Computed values

At the HSE06 hybrid DFT level, a (001)-oriented surface of Hf5Ir6Mg [Immm] (t_film = 19.6 Å) shows a calculated band-gap energy of 0.00 eV. According to HSE12s, a (11-20)-oriented surface of AsAuCa [P-6m2] (t_film = 19.5 Å) has a calculated band-gap energy of 0.00 eV. According to HSE06 hybrid DFT, the (100) surface of Na2InGaSe4 [I-4] (13.4 Å film) has a calculated band-gap energy of 2.29 eV. According to HSE06 hybrid DFT, a (100)-oriented surface of CSi7 [I-42m] (t_film = 7.8 Å) has a calculated band-gap energy of 0.21 eV. At the HSE06 hybrid DFT level, the (010) surface of Cu2HgGeS3Te [Cm] (11.9 Å film) shows a calculated band-gap energy of 1.62 eV. At the TASK level, a (010)-oriented surface of NaPSe3 [C2/m] (t_film = 7.7 Å) shows a calculated band-gap energy of 1.90 eV. According to HSE06 hybrid DFT, KRb2Ag3O6 [P2/m] (remark: doubtful: the step to a band edge, which was taken from another method's bands, may not hold here) has a calculated band-gap energy of 2.18 eV. According to HISS, a (010)-oriented surface of AgCs2CuO4 [Amm2] (t_film = 10.4 Å) has a calculated band-gap energy of 3.44 eV. At the HSE06 hybrid DFT level, Ca2GaInNP [Imm2] shows a calculated band-gap energy of 0.00 eV. According to r2SCAN+SOC, a (010)-oriented surface of MoN2WZr [Cc] (t_film = 5.2 Å) has a calculated band-gap energy of 0.00 eV. At the HSE12s+SOC level, a (10-10)-oriented film of Ca2Ga6Y (approximately 13 Å in thickness, {11-20}-oriented in the parent hexagonal frame, strontium in place of the outermost calcium) shows a calculated band-gap energy of 0.00 eV. According to r2SCAN+D4, a 2D slab of Ga3In3SeTe5 [Cm] (2-layer stack) has a calculated band-gap energy of 1.49 eV.